Calculated properties

1. zincblende mercuric telluride, hole-type charge carriers: r²SCAN + SOC (remark: The undoped crystal's own electrons and holes change the coefficient by 10 μV/K or more up to 10¹⁹ per cm³ at 300 K, up to 10¹⁹ at 600 K and up to 10²⁰ at 900 K, and the second set's often at heavier doping and lower temperature too. Those values, of which some even have their sign reversed, hang on the gap, and on giving electrons and holes the same relaxation time. r2SCAN can close a real gap. HSE06 gives these bands no gap) thermopower at 600 K for a doping level of 1e+18 cm⁻³ -33 μV K⁻¹, thermopower at 600 K for a doping level of 1e+19 cm⁻³ 43 μV K⁻¹, thermopower at 600 K for a doping level of 1e+20 cm⁻³ 138 μV K⁻¹, thermopower at 600 K for a doping level of 1e+21 cm⁻³ 53 μV K⁻¹
2. delafossite CuRhO2 in R-3m, electrons: HSE06 + SOC thermopower at 600 K for a doping level of 1e+18 cm⁻³ -678 μV K⁻¹, thermopower at 600 K for a doping level of 1e+19 cm⁻³ -480 μV K⁻¹, thermopower at 600 K for a doping level of 1e+20 cm⁻³ -285 μV K⁻¹, thermopower at 600 K for a doping level of 1e+21 cm⁻³ -115 μV K⁻¹
3. K3(SeO4)F in #140, conduction electrons: HSE06 + SOC thermopower at 600 K for a doping level of 1e+18 cm⁻³ -517 μV K⁻¹, thermopower at 600 K for a doping level of 1e+19 cm⁻³ -321 μV K⁻¹, thermopower at 600 K for a doping level of 1e+20 cm⁻³ -143 μV K⁻¹
4. Ba5Nb4O15 in P-3m1, holes: r²SCAN + SOC (remark: The holes are so heavy that they may hop rather than move in bands, which the calculation assumes) thermopower at 600 K for a doping level of 1e+18 cm⁻³ 819 μV K⁻¹, thermopower at 600 K for a doping level of 1e+19 cm⁻³ 621 μV K⁻¹, thermopower at 600 K for a doping level of 1e+20 cm⁻³ 422 μV K⁻¹, thermopower at 600 K for a doping level of 1e+21 cm⁻³ 222 μV K⁻¹
5. Sb2OSeS in #12, hole-type charge carriers: HSE06 + SOC thermopower at 600 K for a doping level of 1e+18 cm⁻³ 690 μV K⁻¹, thermopower at 600 K for a doping level of 1e+19 cm⁻³ 491 μV K⁻¹, thermopower at 600 K for a doping level of 1e+20 cm⁻³ 294 μV K⁻¹, thermopower at 600 K for a doping level of 1e+21 cm⁻³ 109 μV K⁻¹
6. anhydrite-type sodium perchlorate, conduction electrons: HSE06 + SOC thermopower at 600 K for a doping level of 1e+18 cm⁻³ -513 μV K⁻¹, thermopower at 600 K for a doping level of 1e+19 cm⁻³ -316 μV K⁻¹, thermopower at 600 K for a doping level of 1e+20 cm⁻³ -138 μV K⁻¹
7. Ga2SiSe in I-42d, holes: r²SCAN + SOC thermopower at 600 K for a doping level of 1e+18 cm⁻³ 648 μV K⁻¹, thermopower at 600 K for a doping level of 1e+19 cm⁻³ 451 μV K⁻¹, thermopower at 600 K for a doping level of 1e+20 cm⁻³ 263 μV K⁻¹, thermopower at 600 K for a doping level of 1e+21 cm⁻³ 108 μV K⁻¹
8. ordered Cd0.5Zn0.5O in #33, conduction electrons: HSE06 + SOC thermopower at 600 K for a doping level of 1e+18 cm⁻³ -382 μV K⁻¹, thermopower at 600 K for a doping level of 1e+19 cm⁻³ -195 μV K⁻¹, thermopower at 600 K for a doping level of 1e+20 cm⁻³ -63 μV K⁻¹
9. Ta3B2 in #127, hole-type charge carriers: r²SCAN + SOC (remark: The undoped crystal's own electrons and holes change the coefficient by 10 μV/K or more up to 10²¹ per cm³ at 300 K, up to 10²¹ at 600 K and up to 10²¹ at 900 K, and the second set's often at heavier doping and lower temperature too. Those values hang on the overlap, and on giving electrons and holes the same relaxation time. r2SCAN can close a real gap) thermopower at 600 K for a doping level of 1e+18 cm⁻³ 10 μV K⁻¹, thermopower at 600 K for a doping level of 1e+19 cm⁻³ 10 μV K⁻¹, thermopower at 600 K for a doping level of 1e+20 cm⁻³ 10 μV K⁻¹, thermopower at 600 K for a doping level of 1e+21 cm⁻³ 9 μV K⁻¹
10. Ag4Bi2O5 in #52, conduction electrons: r²SCAN + SOC thermopower at 600 K for a doping level of 1e+18 cm⁻³ -676 μV K⁻¹, thermopower at 600 K for a doping level of 1e+19 cm⁻³ -478 μV K⁻¹, thermopower at 600 K for a doping level of 1e+20 cm⁻³ -280 μV K⁻¹, thermopower at 600 K for a doping level of 1e+21 cm⁻³ -90 μV K⁻¹
11. BaS4O13 in #15, conduction electrons: HSE06 + SOC thermopower at 600 K for a doping level of 1e+18 cm⁻³ -551 μV K⁻¹, thermopower at 600 K for a doping level of 1e+19 cm⁻³ -354 μV K⁻¹, thermopower at 600 K for a doping level of 1e+20 cm⁻³ -169 μV K⁻¹, thermopower at 600 K for a doping level of 1e+21 cm⁻³ -36 μV K⁻¹
12. orthorhombic Sr2ScGaO5, conduction electrons: r²SCAN + SOC thermopower at 600 K for a doping level of 1e+18 cm⁻³ -489 μV K⁻¹, thermopower at 600 K for a doping level of 1e+19 cm⁻³ -294 μV K⁻¹, thermopower at 600 K for a doping level of 1e+20 cm⁻³ -122 μV K⁻¹
13. stannite-type silver zinc tin sulfide, hole-type charge carriers: HSE06 + SOC thermopower at 600 K for a doping level of 1e+18 cm⁻³ 664 μV K⁻¹, thermopower at 600 K for a doping level of 1e+19 cm⁻³ 466 μV K⁻¹, thermopower at 600 K for a doping level of 1e+20 cm⁻³ 273 μV K⁻¹, thermopower at 600 K for a doping level of 1e+21 cm⁻³ 120 μV K⁻¹
14. Ho2O2(CN2) in #164, hole-type charge carriers: HSE thermopower at 600 K for a doping level of 1e+18 cm⁻³ 783 μV K⁻¹, thermopower at 600 K for a doping level of 1e+19 cm⁻³ 585 μV K⁻¹, thermopower at 600 K for a doping level of 1e+20 cm⁻³ 386 μV K⁻¹, thermopower at 600 K for a doping level of 1e+21 cm⁻³ 190 μV K⁻¹
15. BaPb in Cmcm, electrons: HSE06 + SOC thermopower at 600 K for a doping level of 1e+18 cm⁻³ -12 μV K⁻¹, thermopower at 600 K for a doping level of 1e+19 cm⁻³ -12 μV K⁻¹, thermopower at 600 K for a doping level of 1e+20 cm⁻³ -12 μV K⁻¹, thermopower at 600 K for a doping level of 1e+21 cm⁻³ -21 μV K⁻¹
16. skutterudite rhodium triarsenide, hole-type charge carriers: HSE06 + SOC thermopower at 600 K for a doping level of 1e+18 cm⁻³ 58 μV K⁻¹, thermopower at 600 K for a doping level of 1e+19 cm⁻³ 83 μV K⁻¹
17. lanthanum metaphosphate in #20, conduction electrons: r²SCAN + SOC (remark: The electrons are so heavy that they may hop rather than move in bands, which the calculation assumes) thermopower at 600 K for a doping level of 1e+18 cm⁻³ -814 μV K⁻¹, thermopower at 600 K for a doping level of 1e+19 cm⁻³ -615 μV K⁻¹, thermopower at 600 K for a doping level of 1e+20 cm⁻³ -417 μV K⁻¹, thermopower at 600 K for a doping level of 1e+21 cm⁻³ -215 μV K⁻¹
18. CaZrTeO6 in #163, hole-type charge carriers: r²SCAN + SOC (remark: The holes are so heavy that they may hop rather than move in bands, which the calculation assumes) thermopower at 600 K for a doping level of 1e+18 cm⁻³ 863 μV K⁻¹, thermopower at 600 K for a doping level of 1e+19 cm⁻³ 664 μV K⁻¹, thermopower at 600 K for a doping level of 1e+20 cm⁻³ 466 μV K⁻¹, thermopower at 600 K for a doping level of 1e+21 cm⁻³ 266 μV K⁻¹
19. anti-K2NiF4-type Ca4P2O, hole-type charge carriers: HSE06 + SOC thermopower at 600 K for a doping level of 1e+18 cm⁻³ 643 μV K⁻¹, thermopower at 600 K for a doping level of 1e+19 cm⁻³ 446 μV K⁻¹, thermopower at 600 K for a doping level of 1e+20 cm⁻³ 258 μV K⁻¹, thermopower at 600 K for a doping level of 1e+21 cm⁻³ 105 μV K⁻¹
20. β-tellurium dioxide in #61, conduction electrons: r²SCAN + SOC thermopower at 600 K for a doping level of 1e+18 cm⁻³ -652 μV K⁻¹, thermopower at 600 K for a doping level of 1e+19 cm⁻³ -454 μV K⁻¹, thermopower at 600 K for a doping level of 1e+20 cm⁻³ -261 μV K⁻¹, thermopower at 600 K for a doping level of 1e+21 cm⁻³ -103 μV K⁻¹
21. Sb(SeO3)F in P21/m, holes: HSE06 + SOC thermopower at 600 K for a doping level of 1e+18 cm⁻³ 746 μV K⁻¹, thermopower at 600 K for a doping level of 1e+19 cm⁻³ 548 μV K⁻¹, thermopower at 600 K for a doping level of 1e+20 cm⁻³ 352 μV K⁻¹, thermopower at 600 K for a doping level of 1e+21 cm⁻³ 173 μV K⁻¹
22. BiCdO2Cl in P21/m, electrons: r²SCAN + SOC thermopower at 600 K for a doping level of 1e+18 cm⁻³ -617 μV K⁻¹, thermopower at 600 K for a doping level of 1e+19 cm⁻³ -420 μV K⁻¹, thermopower at 600 K for a doping level of 1e+20 cm⁻³ -232 μV K⁻¹, thermopower at 600 K for a doping level of 1e+21 cm⁻³ -88 μV K⁻¹
23. MgGe2O5 in P-1, holes: HSE06 + SOC thermopower at 600 K for a doping level of 1e+18 cm⁻³ 774 μV K⁻¹, thermopower at 600 K for a doping level of 1e+19 cm⁻³ 576 μV K⁻¹, thermopower at 600 K for a doping level of 1e+20 cm⁻³ 378 μV K⁻¹, thermopower at 600 K for a doping level of 1e+21 cm⁻³ 185 μV K⁻¹
24. Dion–Jacobson RbNdTa2O7 in #123, conduction electrons: HSE thermopower at 600 K for a doping level of 1e+18 cm⁻³ -534 μV K⁻¹, thermopower at 600 K for a doping level of 1e+19 cm⁻³ -336 μV K⁻¹, thermopower at 600 K for a doping level of 1e+20 cm⁻³ -147 μV K⁻¹, thermopower at 600 K for a doping level of 1e+21 cm⁻³ -39 μV K⁻¹
25. BeSiP2 in #122, conduction electrons: r²SCAN + SOC thermopower at 600 K for a doping level of 1e+18 cm⁻³ -586 μV K⁻¹, thermopower at 600 K for a doping level of 1e+19 cm⁻³ -389 μV K⁻¹, thermopower at 600 K for a doping level of 1e+20 cm⁻³ -200 μV K⁻¹, thermopower at 600 K for a doping level of 1e+21 cm⁻³ -72 μV K⁻¹
26. BaAg2SiSe4 in #23, hole-type charge carriers: HSE06 + SOC thermopower at 600 K for a doping level of 1e+18 cm⁻³ 453 μV K⁻¹, thermopower at 600 K for a doping level of 1e+19 cm⁻³ 259 μV K⁻¹, thermopower at 600 K for a doping level of 1e+20 cm⁻³ 98 μV K⁻¹
27. B1 lead(II) telluride, hole-type charge carriers: r²SCAN + SOC (remark: The undoped crystal's own electrons and holes change the coefficient by 10 μV/K or more up to 10¹⁸ per cm³ at 300 K, up to 10¹⁹ at 600 K and up to 10²⁰ at 900 K, and the second set's often at heavier doping and lower temperature too. Those values hang on the gap, and on giving electrons and holes the same relaxation time. r2SCAN usually makes a gap too narrow. HSE06 gives these bands a gap of 0.19 eV) thermopower at 600 K for a doping level of 1e+18 cm⁻³ 21 μV K⁻¹, thermopower at 600 K for a doping level of 1e+19 cm⁻³ 242 μV K⁻¹, thermopower at 600 K for a doping level of 1e+20 cm⁻³ 229 μV K⁻¹, thermopower at 600 K for a doping level of 1e+21 cm⁻³ 102 μV K⁻¹
28. BaMg2Si2 in #139, hole-type charge carriers: HSE06 + SOC thermopower at 600 K for a doping level of 1e+18 cm⁻³ 8 μV K⁻¹, thermopower at 600 K for a doping level of 1e+19 cm⁻³ 8 μV K⁻¹, thermopower at 600 K for a doping level of 1e+20 cm⁻³ 11 μV K⁻¹, thermopower at 600 K for a doping level of 1e+21 cm⁻³ 25 μV K⁻¹
29. BaPtTeO6 in #149, conduction electrons: HSE06 + SOC thermopower at 600 K for a doping level of 1e+18 cm⁻³ -694 μV K⁻¹, thermopower at 600 K for a doping level of 1e+19 cm⁻³ -496 μV K⁻¹, thermopower at 600 K for a doping level of 1e+20 cm⁻³ -306 μV K⁻¹, thermopower at 600 K for a doping level of 1e+21 cm⁻³ -148 μV K⁻¹
30. ordered Ba2SiTe2.5Se1.5 in #1, hole-type charge carriers: HSE06 + SOC thermopower at 600 K for a doping level of 1e+18 cm⁻³ 550 μV K⁻¹, thermopower at 600 K for a doping level of 1e+19 cm⁻³ 355 μV K⁻¹, thermopower at 600 K for a doping level of 1e+20 cm⁻³ 178 μV K⁻¹, thermopower at 600 K for a doping level of 1e+21 cm⁻³ 48 μV K⁻¹
31. YAgOTe in #129, conduction electrons: HSE06 + SOC thermopower at 600 K for a doping level of 1e+18 cm⁻³ -668 μV K⁻¹, thermopower at 600 K for a doping level of 1e+19 cm⁻³ -473 μV K⁻¹, thermopower at 600 K for a doping level of 1e+20 cm⁻³ -299 μV K⁻¹, thermopower at 600 K for a doping level of 1e+21 cm⁻³ -147 μV K⁻¹
32. ZnBeTe2 in #122, hole-type charge carriers: r²SCAN + SOC thermopower at 600 K for a doping level of 1e+18 cm⁻³ 543 μV K⁻¹, thermopower at 600 K for a doping level of 1e+19 cm⁻³ 347 μV K⁻¹, thermopower at 600 K for a doping level of 1e+20 cm⁻³ 166 μV K⁻¹, thermopower at 600 K for a doping level of 1e+21 cm⁻³ 58 μV K⁻¹